crystal	case	method	remark	ligand uptake energy (negative = exothermic) [eV]
fluorinated alpha-Al$_{2}$O$_{3}$(0001), 15.3 F/nm²	reaction Al(acac)2* + F* + Hacac(g) → Al(acac)3* + HF(g) at a top Al atom (originally bonded to 3 O and 3 F), 1.37 nm^2 surface supercell	r2SCAN+rVV10	not checked against measurements; a state may be metastable	0.73
α-AlF$_{3}$(01$\bar{1}$2), five-coordinated site	reaction Al(HCOO)* + F* + HCOOH(g) → Al(HCOO)2* + HF(g) at a top Al atom (originally bonded to 5 F), 1.92 nm^2 surface supercell	rev-vdW-DF2//r2SCAN+rVV10	not checked against measurements; a state may be metastable	0.20
bare monoclinic HfO2(-111)	reaction Hf* + CH3SH(g) → Hf(SCH3)* + H* (on O) at a top Hf atom (originally bonded to 6 O), 1.31 nm² cell	ωB97M-V//r2SCAN+rVV10	not checked against measurements	-1.95